Calculated properties

| crystal | space group | case | functional | remark | surface energy σ [J m-2] |
|---|---|---|---|---|---|
| TaCu | P4/nmm, No. 129 | (001) face, 15.1 Å film | r2SCAN | - | 3.35 |
| Cs$_{2}$RbGaF$_{6}$ | Fm$\bar{3}$m, No. 225 | (110) face, 12.9 Å film | MS-B86bl | doubtful: it includes the strain energy of another functional's geometry | 0.24 |
| CoZnSn | Ama2, No. 40 | (100) face, 10.3 Å film | r2SCAN+rVV10 | - | 1.43 |
| InAu$_{3}$Sn$_{3}$ | R$\bar{3}$, No. 148 | (10$\bar{1}$1) face, 13.1 Å film | SCAN+rVV10 | doubtful: it includes the strain energy of another functional's geometry | 0.54 |
| Mn3Fe2Co2 | R-3m | (10-11) surface, 10.5 Å film | PBEsol | doubtful | 3.22 |
| L21 MnCu$_{2}$Al | - | (110) face, 8.3 Å film | HSE06 | doubtful: it includes the strain energy of another functional's geometry | 1.34 |
| Ga2GeS | I-42d | (110) surface, 7.9 Å film | PBEsol+D3 | doubtful: it includes the strain energy of another functional's geometry | 0.82 |
| ZrCuGa | P$\bar{6}$m2, No. 187 | (11$\bar{2}$0) face, 6.2 Å film | MACE-MPA-0 (machine-learned potential) | - | 1.62 |
| silver zinc phosphate | I$\bar{4}$, No. 82 | (100) face, 12.8 Å film | PBEsol+U | doubtful: it includes the strain energy of another functional's geometry | 0.57 |
| PdSeI$_{2}$ | P$\bar{1}$, No. 2 | (100) face, 12.3 Å film | r2SCAN | doubtful: it includes the strain energy of another functional's geometry | 0.34 |
| KCuS | Pnma | (001) surface, 6.2 Å film | PBEsol | - | 0.19 |
| Pt$_{2}$Pd$_{8}$Bi | C2/m, No. 12 | (100) face, 13.8 Å film | r2SCAN | - | 2.02 |
| Sc$_{5}$ZrIn$_{4}$ | P4/mmm, No. 123 | (110) face, 9.3 Å film | r2SCAN | - | 1.11 |
| Ta$_{2}$Mo$_{5}$ | I4/mmm, No. 139 | (101) face, 9.4 Å film | PBEsol | - | 3.73 |
| Rb2TcBr2I4 | C2/m | (001) surface, 12.6 Å film | HISS | doubtful: it includes the strain energy of another functional's geometry | 0.05 |
| β-MoGe2 | I4/mmm | (100) surface, 4.9 Å film | r2SCAN+SOC | - | 1.81 |
| ScMoO$_{2}$ | R$\bar{3}$m, No. 166 | (11$\bar{2}$0) face, 6.0 Å film | r2SCAN | - | 0.37 |
| Ru$_{2}$Co$_{2}$CuAl$_{5}$ | P4/mmm, No. 123 | (110) face, 4.2 Å film | HSE06 | doubtful: it includes the strain energy of another functional's geometry | 1.88 |
| Zr6Ru5Pd | Immm | (001) surface, 6.9 Å film | vdW-DF3-opt2 | doubtful: it includes the strain energy of another functional's geometry | 2.30 |
| TiS | P63/mmc | (11-20) surface, 8.0 Å film | HSE06 | doubtful: it includes the strain energy of another functional's geometry | 1.25 |
| V$_{3}$Ru | Fm$\bar{3}$m, No. 225 | (110) face, 4.2 Å film | PBEsol | - | 2.97 |
| La$_{2}$PdCu | Amm2, No. 38 | (010) face, 5.9 Å film | PET-OMat-S (machine-learned potential) | - | 0.89 |
| ordered Cd$_{0.5}$Hg$_{0.5}$S | P$\bar{4}$m2, No. 115 | (100) face, 10.4 Å film | HISS | doubtful: it includes the strain energy of another functional's geometry | 0.35 |
| Pb$_{4}$SnSe$_{2}$Te$_{3}$ | Imm2, No. 44 | (010) face, 6.3 Å film | HISS | doubtful: it includes the strain energy of another functional's geometry | 0.10 |
| TiZnBi | I4/mmm, No. 139 | (100) face, 12.5 Å film | LDA | doubtful: it includes the strain energy of another functional's geometry | 1.41 |
| Hf2Zr2N3 | C2/m | (001) surface, 10.8 Å film | r2SCAN | - | 2.05 |
| Co$_{3}$PdNi | Cmcm, No. 63 | (001) face, 4.0 Å film | PBEsol | - | 2.11 |
| V$_{2}$In | I4/mmm, No. 139 | (110) face, 11.2 Å film | PBEsol | - | 2.03 |
| Ti6GaN | R-3 | (11-20) surface, 3.8 Å film | HSE06 | doubtful: it includes the strain energy of another functional's geometry | 2.29 |
| AuCu3-type YPd$_{3}$ | - | (111) face, 4.7 Å film | MEAM (force field) | - | 2.44 |
| CsAuTe | Pmma, No. 51 | (001) face, 7.3 Å film | r2SCAN | - | 0.10 |
| Mg$_{2}$HgZn$_{2}$Se$_{5}$ | I$\bar{4}$m2, No. 119 | (100) face, 6.2 Å film | PET-MAD-S 1.6 (machine-learned potential) | - | 0.47 |